Computed values

When Mg1 O2 Zn1 (space group I-42d) is calculated with AM05 (remark: doubtful: it includes the strain energy of another functional's geometry), the enthalpy of formation is -2.02 eV atom⁻¹.
Experimentally, AlF3 (phase not stated) has a thermal conductivity of 0.31 W/(m K) (cross-plane, 0.194-0.544 um film on sapphire). When α-AlF3 (space group R-3c) is calculated with PET-OMat-S (machine-learned potential), the average lattice thermal conductivity at 300 K is 16.43 W/mK, the lattice thermal conductivity perpendicular to the c axis at 300 K is 15.13 W/mK, the κ_L along the c axis at 300 K is 19.02 W/mK and the isotropic average of the lattice thermal conductivity tensor at 300 K in the absence of isotopic disorder is 16.43 W/mK.
When Al1 Ba2 O6 Ta1 (space group Fm-3m) is calculated with PBEsol (remark: without LO-TO splitting), the top zone-centre optical mode is 782 cm-1.
When AlH3 (space group R-3c) (+1.5% biaxial strain in the (0001) plane) is calculated with PBEsol on HSE06 bands + spin-orbit coupling, the directionally averaged electron mobility at 300 K is 688.6 cm2/V·s, the μ_n (∥ strain plane, avg., 300 K) is 504.7 cm2/V·s and the electron mobility μ_⊥ (perpendicular to the strained plane, T = 300 K) is 1056 cm2/V·s.